Simulation summary

Calculations on an In atom (neighbours O at 2.11, 2.20, 2.21, 2.25 and 2.40 Å; H at 1.85 Å; nearest metal Ga at 3.16 Å; 1.85 Å from the defect) at interstitial H (charge -1; as H on metal; nearest metals In at 1.8 Å, In at 1.9 Å, In at 2.7 Å, In at 3.0 Å and Zn at 3.2 Å) in non-crystalline In–Ga–Zn oxide with [In]:[Ga]:[Zn] = 3:2:1 with HSE06 ΔSCF on r²SCAN geometries (remark: not checked against measurements; a learned potential made the glass; usually not the lowest form at this charge; without the cell's charged background, about 0.2 eV higher per unit of positive charge) yield an In 3d XPS binding energy shift vs. the mean over In atoms in the defect-free film of -0.17 eV.
With LAK ΔSCF on r²SCAN geometries, we obtain for an In atom (with a share of the trapped electrons; neighbours O at 2.12, 2.19, 2.24 and 2.30 Å; nearest metal Zn at 2.99 Å; 5.56 Å from the defect) at interstitial H (charge -1; as a hydroxyl; nearest metals In at 2.4 Å, Ga at 2.5 Å, In at 2.5 Å, In at 2.6 Å and Zn at 2.7 Å) in non-crystalline In–Ga–Zn oxide with [In]:[Ga]:[Zn] = 4:1:1 (remark: not checked against measurements; a learned potential made the glass; it may ionize in a larger cell; metals trap two of the electrons, and in HSE06 such forms are almost never as stable as charge +1; includes a lasting rearrangement of the glass; without the cell's charged background, about 0.2 eV higher per unit of positive charge) an In 3d XPS binding energy shift vs. the mean over In atoms in the defect-free film of -0.76 eV.